First-principles data

According to GLLB-SC, orthorhombic Ca3PSb (space group Pmmn, No. 59) has a hole conductivity effective mass (directional harmonic mean) of 0.507 m0.

According to r2SCAN+D3(BJ)-ATM+SOC, triclinic C12H24N2Te2 (space group P-1, No. 2) (remark: doubtful) has a hole conductivity effective mass (directional harmonic mean) of 4.847 m0.

At the DFT-r2SCAN level, 36H-SiC (space group P3m1, No. 156) (+4.5% shear strain between [0001] and [11-20]) (remark: doubtful: the result may have an error that comes from the set-up or the analysis) shows a hole conductivity effective mass (directional harmonic mean) of 1.057 m0. In experiments on unstrained SiC (alpha, wurtzite, P63mc), the hole mass is 1 m_e (300 K).

According to SOGGA, triclinic GaVO4 (space group P1, No. 1) has a hole conductivity effective mass (directional harmonic mean) of 4.071 m0.

At the DFT-HSE06 level, rhombohedral Mg2LaBiO6 (space group R3, No. 146) (remark: doubtful) shows a hole conductivity effective mass (directional harmonic mean) of 2.473 m0.

According to TASK, WMoSeTe3 (space group P-6m2) (remark: doubtful: the gap is so narrow that the bands may be inverted) has a hole conductivity effective mass (directional harmonic mean) of 0.664 m0.

According to DFT-PBEsol, rhombohedral MgCd3S4 (space group R3m, No. 160) has a hole conductivity effective mass (directional harmonic mean) of 0.377 m0.

At the EV93 level, monoclinic BaSiTe3 (space group C2/m, No. 12) (remark: doubtful) shows a hole conductivity effective mass (directional harmonic mean) of 0.552 m0.